{"formula": "KSrCO3F", "sg": "P-6m2", "xc": "SevenNet-l3i5 (machine-learned potential)", "energy of formation [eV/atom]": -2.5}
{"formula": "Pb5S4Se", "sg": "C2/m", "xc": "DFT (LDA)", "energy of formation [eV/atom]": -0.6}
{"formula": "YTiO", "sg": "P4/nmm", "xc": "DFT-PBEsol", "energy of formation [eV/atom]": -2.0}
{"formula": "CaPtIn5", "sg": "P4/mmm", "xc": "DFT (r2SCAN)", "energy of formation [eV/atom]": -0.5}
{"formula": "Hf2CS", "sg": "R-3m", "xc": "hybrid DFT (HSE06)", "remark": "doubtful: it includes the strain energy of another functional's geometry", "energy of formation [eV/atom]": -1.4}
{"formula": "CaMgSi (calcium magnesium silicide)", "sg": "P4/nmm", "xc": "AM05", "remark": "doubtful: it includes the strain energy of another functional's geometry", "energy of formation [eV/atom]": -0.4}
{"formula": "TaNbCo6", "sg": "P4/mmm", "xc": "MACE-MPA-0 (machine-learned potential)", "energy of formation [eV/atom]": -0.2}
{"formula": "InGa3Sb3As", "sg": "Cm", "xc": "DFT (LDA)", "energy of formation [eV/atom]": -0.1}
{"formula": "AuCoTe2", "sg": "P63/mmc", "xc": "DFT-PBEsol", "energy of formation [eV/atom]": 0.0}
{"formula": "Rh2Sb", "sg": "Fm-3m", "xc": "SevenNet-l3i5 (machine-learned potential)", "energy of formation [eV/atom]": -0.4}
{"formula": "AgIn2Au", "sg": "I4mm", "xc": "DFT-PBEsol", "energy of formation [eV/atom]": -0.1}
{"formula": "HgSnN2", "sg": "I-42d", "xc": "PBEsol+SOC", "energy of formation [eV/atom]": 0.4}
{"formula": "PtTlF6", "sg": "C2/m", "xc": "r²SCAN+rVV10", "energy of formation [eV/atom]": -1.7}
{"formula": "SrAcInO4", "sg": "I4mm", "xc": "DFT (r2SCAN)", "energy of formation [eV/atom]": -2.8}
{"formula": "ScTaO4 (scandium orthotantalate)", "sg": "C2/m", "xc": "BEEF-vdW", "energy of formation [eV/atom]": -3.2}
{"formula": "Ir2CuPt", "sg": "Fm-3m", "xc": "PET-OMat-S (machine-learned potential)", "energy of formation [eV/atom]": 0.3}